Calculated properties

Within hybrid DFT (HSE06), a substitutional La impurity at the Hf site paired with a substitutional W impurity at the Hf site in baddeleyite-type HfO2 (charge -1, spin 1, about C1 symmetry, nucleus: Hf with 7 O at 2.04 to 2.24 Å, 3.49 Å from the atom with the most spin) (remark: hardly checked against measurements for such a metal; the isotropic part lacks core polarization) is found to have an isotropic hyperfine coupling constant of ¹⁷⁷Hf of 4.86 MHz and a ¹⁷⁷Hf dipolar HFC A_dip (A∥ = A_iso + 2A_dip) of 0.23 MHz.